{"formula": "Au on Si's site near the interface of pseudomorphic Si0.75Ge0.25 on Si(001)", "case": "Si0.75Ge0.25 side of interface 1, depth 2.1 Å, 4 Si first neighbours", "xc": "TASK", "remark": "one site in one model; one charge is only metastable", "transition level above valence band of Si0.75Ge0.25 (+1/0) [eV]": -0.04, "transition level above valence band of Si0.75Ge0.25 (-1/-2) [eV]": 0.84}
{"formula": "Ge monovacancy in the vicinity of the Si0.75Ge0.25(110)/SiO2 interface with Si0.75Ge0.25 epitaxially strained to Si", "case": "Si0.75Ge0.25 side of interface 2, depth 2.6 Å, 4 Si first neighbours", "xc": "TASK", "remark": "one site in one model; includes a wider rearrangement of the stack; the defect moves or rebonds away from this site; not converged with the cell's size; the same calculation in HSE06 missed its lab check", "transition level above valence band of Si0.75Ge0.25 (0/-1) [eV]": 0.39}
{"formula": "B_Si–H complex near the interface of HfO2/SiO2 on Si0.75Ge0.25(001) strained to Si", "case": "0.0 Å into Si0.75Ge0.25 from interface 1 (top (001) face of Si0.75Ge0.25, in contact with SiO2)", "xc": "r2SCAN", "remark": "one site in one model; one charge is only metastable; the same calculation in HSE06 missed its lab check", "transition level above valence band of Si0.75Ge0.25 (0/-2) [eV]": 1.36}